Calculated properties

Crystal & Space group & Method & Maximum absolute local magnetic moment on Co (atomic-sphere integration) [μ_B] & Maximum absolute local magnetic moment on O (atomic-sphere integration) [μ_B] \\
\hline
CoNb$_{3}$(PO$_{4}$)$_{6}$ & P1 & HSE06 & 3.20 & 0.10 \\